DFT results

Within HSE06+D3, In₂MgSe₄ (space group R3m, #160) is found to have an E_f of -0.8 eV/atom.

Within rev-vdW-DF2, Pb₂CaI₆ (space group I4̄m2, #119) is found to have a net magnetization of 0.0 μB/atom.

Within DFT (r2SCAN), LaCoAl4 (space group Pmma) is found to have a net magnetization of 0.0 μB/atom.

Al₃Ba (space group Pmmm, #47) was studied in DFT (r2SCAN), where its E_f equals -0.2 eV/atom.

Within DFT (PBE), an ordered Cs₀.₅Li₁.₅Pt₃(0001) slab (space group P3̄1m, #162) is found to have a γ_surf of 0.3 J m-2.

V₂ZrCaO₈ (space group I4̄m2, #119) was studied in DFT (r2SCAN), where its E_f equals -3.1 eV/atom.

Within r²SCAN+rVV10, a NiGe₂(111) slab (space group Fm3̄m, #225) (non-spin-polarized) is found to have a γ_surf of 1.0 J m-2.

LiScO2 (space group I41/amd) was studied in DFT (r2SCAN), where its mass per unit volume equals 3.44 g/cm³, its energy relative to the most stable decomposition products equals -68 meV atom⁻¹ and its cohesion energy equals 6.06 eV/atom.